Calculated properties

According to LAK on r2SCAN geometries, an O atom (bonded to 2 In and 2 Ga; 2.94 Å from the defect) at an O vacancy holding two H (charge 0; as two H on metals; the missing O was bonded to 3 In and 1 Zn; nearest metals In at 2.1 Å, In at 2.3 Å, Zn at 2.3 Å, In at 2.4 Å and Zn at 2.9 Å) in amorphous InGaZnO4 (remark: such values missed their lab check; a learned potential made the glass; includes a lasting rearrangement of the glass) has a ¹⁷O quadrupole coupling C_Q (eQV_zz/h) of 1.84 MHz.